With PBE, we obtain for cubic Na-Cd-Pb compound Na$_2$CdPb [F$\bar{4}$3m] a DOS within ~0.4 eV of E$_F$ of 0.244 states/eV per atom.
Calculations on B substituting for N (next to 2 Ti and 4 Zr) in ZrTiN2 [P2/m] (1 in 16) with r2SCAN yield a DOS within ~0.4 eV of E$_F$ of 0.352 states/eV per atom.
Calculations on tetragonal thorium palladium silicide (ThPd$_2$Si$_2$) [I4/mmm] with PBEsol yield a calculated band gap E$_g$ of 0.00 eV.
Calculations on a Ga atom occupying an Al lattice site (next to 6 Al, 2 Co, 2 Rh and 4 Ru) in tetragonal Ru-Rh-Co-Al compound Ru$_4$RhCoAl$_6$ [P4mm] (dopant: Ga, 16.7%) with PBEsol yield an a of 4.189 Å, a unit-cell parameter c of 8.880 Å, a ⟨d$_{NN}$⟩ (dopant site, 14-fold coordination) of 2.729 Å and a volume change per atom of 0.287 %.